GeSc4Te7 in P-3m1 was studied in rev-vdW-DF2, where its electron effective mass m* equals 0.62 m₀.

Within LDA, tetragonal O₅WZr in I4mm, No. 107 (pressure: 2.5 GPa) is found to have an electron effective mass m* of 0.41 m₀.

Within PBE, monoclinic AlCaN₂Tl in Cm, No. 8 is found to have an electron effective mass m* of 0.61 m₀.

Within LDA, tetragonal ordered HfSn₀.₅Si₀.₅O₄ in I4̄m2, No. 119 (+2% equibiaxial strain in (100)) is found to have an electron effective mass m* of 0.56 m₀.

Sn2Pt2S7Se in Cm (+3% uniaxial strain along [100]) was studied in optB88-vdW, where its electron effective mass m* equals 0.57 m₀.

Within PBEsol, monoclinic ordered Mg₀.₂₅Cd₀.₅Hg₀.₂₅Te in Cm, No. 8 is found to have an electron effective mass m* of 0.07 m₀.

Within GLLB-SC, cubic Li₂O (dilithium oxide) in Fm3̄m, No. 225 (pressure: 6 GPa) is found to have an electron effective mass m* of 0.57 m₀.

NaBiS2 in R-3m (+0.8% biaxial strain in the (0001) plane) was studied in r²SCAN+D3(BJ), where its electron effective mass m* equals 0.27 m₀.

rhombohedral LuO₆Sc₃ in R3, No. 146 was studied in PBEsol, where its electron effective mass m* equals 1.83 m₀.

InGaS2 in R3m was studied in PBE, where its electron effective mass m* equals 0.16 m₀.

Within PBEsol, tetragonal ordered Zn₂Sn₀.₅Si₀.₅O₄ in I4̄, No. 82 is found to have an electron effective mass m* of 0.25 m₀.

tetragonal Hf₅N₈Si in I4̄, No. 82 was studied in PBEsol, where its electron effective mass m* equals 2.15 m₀.

Within revTPSS, monoclinic ordered YSc₁.₅Al₀.₅N₃ in Cm, No. 8 (remark: doubtful: the gap is so narrow that the bands may be inverted) is found to have an electron effective mass m* of 0.20 m₀.

monoclinic AgH₈Li₂N₄Na in C2, No. 5 (uniaxial [001] strain of +2.4%) was studied in PBEsol, where its electron effective mass m* equals 0.56 m₀.

rhombohedral F₁₂MnNa₄Si in R3̄m, No. 166 was studied in PBEsol (remark: doubtful), where its electron effective mass m* equals 7.37 m₀.

Within r²SCAN+D3(BJ), monoclinic ordered Cs₀.₅K₀.₅GeBr₃ in Pm, No. 6 (uniaxial [100] strain of -3%) is found to have an electron effective mass m* of 0.53 m₀.

Within rVV10, trigonal elemental selenium in P3₂21, No. 154 is found to have an electron effective mass m* of 0.13 m₀.

Within WC, tetragonal K₃O₈Ta in I4̄2m, No. 121 is found to have an electron effective mass m* of 1.51 m₀.

Within GLLB-SC, a sheet of Br₄CdPb is found to have an electron effective mass m* of 0.63 m₀.

Within PBE, AlGa3O6 in Cm is found to have an electron effective mass m* of 0.26 m₀.

Ge2SnN4 in R3m was studied in PBEsol, where its electron effective mass m* equals 0.15 m₀.

Within WC, Ca2AuN in Fm-3m (at 7.5 GPa) (remark: doubtful: the gap is so narrow that the bands may be inverted) is found to have an electron effective mass m* of 0.13 m₀.

GaAlB2N4 in R3m was studied in PBEsol, where its electron effective mass m* equals 0.41 m₀.

Within GFN1-xTB (tight binding), SnSi5C6 in P3m1 is found to have an electron effective mass m* of 0.48 m₀.

trigonal Bi₃Br₂Ca₆Cl in P31m, No. 157 was studied in PBE+D3(BJ), where its electron effective mass m* equals 0.23 m₀.

Within WC, rhombohedral Li₈SnO₆ (octalithium stannate) in R3̄, No. 148 (pressure: 9 GPa) is found to have an electron effective mass m* of 0.64 m₀.

Within PBE, vacancy-ordered double perovskite dicesium tin hexaiodide (remark: doubtful: the gap is so narrow that the bands may be inverted) is found to have an electron effective mass m* of 0.22 m₀.

Within PBE, Pb2TiSnO6 in P4/mmm is found to have an electron effective mass m* of 0.29 m₀.

monoclinic ordered Ge₀.₂₅Si₀.₇₅O₂ in P2/m, No. 10 ((001) biaxial strain, ε∥ = +2%, ε⊥ = 0) was studied in PBEsol, where its electron effective mass m* equals 0.38 m₀.

trigonal GaN₃Sc₂ in P3̄m1, No. 164 was studied in PBEsol, where its electron effective mass m* equals 0.38 m₀.

W2Mo2S3Te5 in Pm (-0.75% uniaxial strain along [100]) was studied in r²SCAN+D3(BJ), where its electron effective mass m* equals 0.68 m₀.

Within PBE+D3, monoclinic SiO₂ (silicon(IV) oxide) in C2/c, No. 15 (-0.75% equibiaxial strain in (001)) is found to have an electron effective mass m* of 0.52 m₀. Experiment gives SiO2 (amorphous) an electron mass of 0.5 m_e (film, tunnelling effective mass, thermally grown thin oxide, Fowler-Nordheim tunnelling).